Within HSE06 on r2SCAN geometries (VASP), S replacing P at the coherent twin interface with (111) twin plane in indium monophosphide [F$\bar{4}$3m, cubic] (ortho-twin, in the +1 charge state) (remark: not checked against measurements; uncertain by about 0.005 eV from the potential step across the fault) is found to have a dopant segregation energy at the site closest to the fault plane, taken from the side of the polar fault with the lower dopant energy, negative values meaning segregation is favored of -0.009 eV. Isopropanol adsorbed on amorphous HfO2 with 6.7 OH per nm² (1.19 nm² cell) was studied in transition-state theory on HSE06-D3(BJ)//r2SCAN+rVV10 (remark: not checked against measurements; one patch of a glass that a learned potential made), where its Arrhenius activation energy of molecular desorption at 250 °C equals 1.14 eV, its base-10 logarithm of the rate constant for desorption of the intact molecule in s⁻¹ at 150 °C equals 3.6, its base-10 logarithm of the rate constant for desorption of the intact molecule in s⁻¹ at 250 °C equals 6.3, its base-10 logarithm of the rate constant for desorption of the intact molecule in s⁻¹ at 350 °C equals 8.0 and its base-10 logarithm of the rate constant for desorption of the intact molecule in s⁻¹ at 450 °C equals 9.3.